* BiSbSe4Tl2 (C2/m, no. 12): PET-OMat-S (machine-learned potential) (remark: without LO-TO splitting) top optical phonon 146 cm-1
* Ge4NbTi (F222, no. 22): MACE-MPA-0 (machine-learned potential) (remark: without LO-TO splitting) top optical phonon 278 cm-1
* In3Ga2AsSb4 (R3m): PET-OMat-S (machine-learned potential) (remark: without LO-TO splitting) top optical phonon 228 cm-1
* C2GeSi2Sn (Cm, no. 8): SevenNet-0 (machine-learned potential) (remark: doubtful: it relaxed to a cell whose proportions differ from the given one's by over 8%; without LO-TO splitting) top optical phonon 757 cm-1
* Pd2Se3Te (P21, no. 4): SevenNet-l3i5 (machine-learned potential) (remark: without LO-TO splitting) top optical phonon 219 cm-1
* Ag3V (Pm-3m, no. 221): DFT (PBE) (remark: without LO-TO splitting) top optical phonon 181 cm-1
* MoO4W (Cm, no. 8): r2SCAN+D3(BJ) (remark: without LO-TO splitting) top optical phonon 738 cm-1
* AsGa2In3P4 (R3m, no. 160): DFT (PBE) (remark: without LO-TO splitting) top optical phonon 351 cm-1
* InNi4Sb (P-6m2, no. 187): PET-OMat-S (machine-learned potential) (remark: without LO-TO splitting) top optical phonon 247 cm-1
* In2CS (P3m1): PET-MAD-S 1.6+D3(BJ) (machine-learned potential) (remark: without LO-TO splitting) top optical phonon 557 cm-1
* Al3As2Sb (Imm2): PET-OMAD-S (machine-learned potential) (remark: without LO-TO splitting) top optical phonon 346 cm-1
* Ag2CuSn (Pmn21): PET-MAD-S 1.6 (machine-learned potential) (remark: without LO-TO splitting) top optical phonon 170 cm-1
* Al3AsSb2 (Imm2, no. 44): DFT-LDA (remark: without LO-TO splitting) top optical phonon 348 cm-1
* Al2InN5Sc2 (C2/m, no. 12): DFT (PBE) (remark: without LO-TO splitting) top optical phonon 651 cm-1
* Al5In2 (R-3m, no. 166): MACE-MPA-0 (machine-learned potential) (remark: without LO-TO splitting) top optical phonon 264 cm-1
* NiPd (P-6m2, no. 187): EAM (force field) (remark: without LO-TO splitting) top optical phonon 248 cm-1